First-principles data

Crystal; Space group; Case; Theory; Remark; Result
SrFeO6I; P312, No. 149; (11-20) face, 10.4 Å thick film; DFT-HSE06; "not the ground state; doubtful: two programs disagree under PBEsol"; theoretical electronic band gap 2.4 eV
InAlBP3; Pmn21, No. 31; -; DFT-HSE06; -; "a-axis length 3.701 Å; lattice constant b 11.43 Å; c 5.269 Å; ρ 3.658 g cm⁻³; average nearest-neighbor distance ⟨dNN⟩ 2.180 Å; minimum interatomic distance 1.981 Å"
ordered CdS0.5Se0.5; Pmmn, No. 59; (001) face, 7.8 Å thick film; r2SCAN+rVV10; -; theoretical electronic band gap 0.3 eV
LTO La2CuO4; -; Fe on the Cu site, substitution level 1/4; DFT-r2SCAN; -; "electronic DOS in a window of about ±0.4 eV centered on the Fermi energy 0.108 states/eV per atom; electron spin polarization in an energy window around EF -19.14 %; total spin moment ms of the cell 3.585 μB; largest atomic spin magnetic moment 3.406 μB"